We ran r2SCAN on HSE06 geometries on Co on Si's site in diamond cubic Si [Fd-3m] (charge -2, spin 3/2, about Td symmetry, nucleus: Si with 4 Si at 2.35 to 2.36 Å, 5.94 Å from the atom with the most spin, mean of 12 alike) (remark: sensitive to the k-mesh; the isotropic part lacks core polarization) and found that its isotropic ²⁹Si hyperfine coupling a is -7.62 MHz and its axial ²⁹Si hyperfine coupling b (A∥ = a + 2b) is -0.73 MHz. We ran hybrid DFT (HSE06) on an As_{Si}-Va_{C} pair in 4H-silicon carbide [P63mc, No. 186] (4H polytype, charge +2, spin 1/2, on the hexagonal site of C and the hexagonal site of Si, about C3v symmetry, nucleus: Si with 4 C at 1.87 to 1.93 Å, 5.33 Å from the atom with the most spin, mean of 6 alike) (remark: the isotropic part lacks core polarization) and found that its isotropic ²⁹Si hyperfine coupling a is -3.61 MHz and its axial ²⁹Si hyperfine coupling b (A∥ = a + 2b) is -0.24 MHz. When a P_{Si}-Va_{N} pair in beta-silicon nitride [P63/m, No. 176] (charge -1, spin 1/2, on the N site with 3 Si at a mean 1.74 Å, about C1 symmetry, nucleus: Si with 4 N at 1.71 to 1.74 Å, 3.03 Å from the atom with the most spin) is calculated with r2SCAN on HSE06 geometries (remark: this charge is never the stable one; the isotropic part lacks core polarization), the isotropic ²⁹Si hyperfine coupling a is -30.8 MHz and the axial ²⁹Si hyperfine coupling b (A∥ = a + 2b) is -1.95 MHz.